{"compound": "Sn9Se16Cl2", "space_group": "No. 12", "system": "mid pair", "method": "r²SCAN+D3(BJ)", "minimum distance between the two chlorine atoms [Å]": 5.468}
{"compound": "P", "system": "sheet", "method": "DFT-r2SCAN", "lattice constant a [Å]": 3.267, "distance between the outermost atomic planes [Å]": 1.216}
{"compound": "Al7Co", "space_group": "No. 12", "method": "DFT-PBEsol", "minimum atomic pair distance r_min [Å]": 2.553}
{"compound": "Ni3PtSi8", "space_group": "No. 123", "method": "DFT-PBEsol", "density of states N(E) averaged over approximately EF ± 0.4 eV [states/eV per atom]": 0.299}